Computed values

PBEsol on rescaled r²SCAN geometries (VASP) run on Si [P6_3/mmc], S-on-Si substitutional defect at the (0001)-plane I3 (T2) SF, net charge 0, measured from its energy on the bulk site (remark: not checked against measurements) finished: relative energy of the site with local hexagonal stacking at a distance of 1.2 Å from the middle of the fault = 0.090 eV, E_site at d = 2.0 Å from the fault center (cubic layer) = -0.017 eV
PBEsol on rescaled r²SCAN geometries (VASP) run on Ge [Fd-3m], Pb on Ge's site at the intrinsic stacking fault on (111), charge 0, relative to its site in the bulk (remark: not checked against measurements) finished: relative energy of the site with local hexagonal stacking at a distance of 0.4 Å from the middle of the fault = -0.047 eV, relative energy of the site with local hexagonal stacking at a distance of 2.9 Å from the middle of the fault = -0.037 eV
PBEsol on rescaled r²SCAN geometries (VASP) run on GaAs [F-43m], P_As at the ISF on the (111) plane, net charge 0, measured from its energy on the bulk site (remark: not checked against measurements) finished: relative energy of the site in a hexagonally stacked layer 0.4 Å from the fault centre towards the anion-terminated face = 0.006 eV, relative energy of the site with local hexagonal stacking 2.9 Å from the fault midplane on the cation-face side = 0.007 eV, relative energy of the site in a cubic-stacked layer 3.7 Å from the fault centre towards the anion-terminated face = 0.000 eV
r²SCAN (VASP) run on SiC [F-43m], interstitial Li at the intrinsic stacking fault on (111), charge +1, relative to its lowest site in the bulk on the polar fault's lower-energy side (remark: not checked against measurements; uncertain by about 0.01 eV from the potential step across the fault) finished: E_site (13.5 Å from the fault midplane toward the anion face, neighbors: 4 C) = 0.245 eV, site energy at 13.5 Å from the fault center toward the cation face, next to 4 Si and 6 C = 1.414 eV